At the rev-vdW-DF2 level, atomic H adsorbed on Si-terminated CoSi2(111) precovered with 4.0 (Cp) per nm² (1.49 nm² surface supercell) (remark: this method missed its lab check on clean surfaces) shows a formation energy (against H2(g)) of -0.45 eV.
At the DFT-r2SCAN level, F on O's site in amorphous Ga-Zn oxide (Ga:Zn = 1:5) (at an O site originally bonded to Ga at 1.87 Å, Zn at 2.02 Å, Zn at 2.03 Å, Zn at 2.12 Å, Fermi level at the conduction band minimum, against ½F2 and ½O2) (remark: a learned potential made the glass; not checked against measurements; one site in one model) shows a formation energy (charge +1) of -0.69 eV.
According to RPBE//rev-vdW-DF2, CCHCHCHC on the Si-terminated (110) surface of Mo3Si (remark: the same calculation in rev-vdW-DF2 missed its lab check) has a formation energy (against CH4(g) and H2(g)) of 7.51 eV.
At the RPBE//rev-vdW-DF2 level, Rh(211) with adsorbed CCHCHCCCHO (remark: the same calculation in rev-vdW-DF2 missed its lab check) shows a formation energy (against CH4(g), H2O(g) and H2(g)) of 8.70 eV.